Task: estimate the HSE06@PBE result for W2TeO9 (Cmmm) (-3.6% uniaxial strain along [001], other dimensions held).
Answer: calculated E_gap 2.37 eV

Q: What does PBEsol give for potassium metal (Im3̄m, no. 229)?
A: The DOS within ~0.2 eV of EF is 0.739 states/eV per atom, the mean magnitude of the group velocity on the Fermi surface is 8.279 10⁵ m/s, the free-carrier plasma energy averaged over all directions is 4.234 eV and the directionally averaged resistivity–mean free path product is 21.73 10⁻¹⁶ Ω m².
When it is measured, the plasma energy is 3.9 eV.

Task: estimate the PBE result for Ti2Al3 (R-3m) (on the lattice of Co2Al3).
Answer: DOS within ~0.2 eV of EF 0.913 states/eV per atom

Task: estimate the PBEsol result for Ni₂Cu₃Al₂ (R3m, no. 160) ((0001) in-plane biaxial strain of -3%) (remark: doubtful).
Answer: strain perpendicular to the (0001) plane 2.025 %